C4MoSi3(11-20) slab (space group P3m1), 6.2 Å thick layer by PET-OMAD-S (machine-learned potential) -> surface energy γ 2.36 J m-2